KCuTe [P63/mmc] | r2SCAN+rVV10 | total magnetic moment per atom 0.00 Bohr magnetons per atom
Y₂SbI₂ [P3̄m1] | r2SCAN+rVV10 | total magnetic moment per atom 0.00 Bohr magnetons per atom
Li2Hg2GeTe5 [C2] | HSE06 hybrid DFT | total magnetic moment per atom 0.00 Bohr magnetons per atom
Ga3AlO6 [R3] | HSE06 hybrid DFT | total magnetic moment per atom 0.00 Bohr magnetons per atom
KTaN₂ [Cm] | r2SCAN meta-GGA | total magnetic moment per atom 0.00 Bohr magnetons per atom
BaAuGe₃ [I4mm] | r2SCAN meta-GGA | total magnetic moment per atom 0.00 Bohr magnetons per atom
Li₂ThN₂ [P3̄m1] | r2SCAN meta-GGA | total magnetic moment per atom 0.00 Bohr magnetons per atom
HfZnPN [R3̄m] | GGA-PBEsol | total magnetic moment per atom 0.00 Bohr magnetons per atom
K2CdSnS4 [I-4] | r2SCAN meta-GGA | total magnetic moment per atom 0.00 Bohr magnetons per atom
CuHf₂Te₆ [Pm] | r2SCAN+rVV10 | total magnetic moment per atom 0.00 Bohr magnetons per atom
KLiHfTe3 [P21/m] | r2SCAN meta-GGA | total magnetic moment per atom 0.00 Bohr magnetons per atom
BaSrMg2Se4 [Cm] | r2SCAN+rVV10 | total magnetic moment per atom 0.00 Bohr magnetons per atom